Within r2SCAN, Rh₇Ge in Cmmm, No. 65 is found to have an average volume per atom of 13.8 A^3/atom.

YPd2Si2 in I4/mmm was studied in PBEsol, where its average volume per atom equals 16.6 A^3/atom.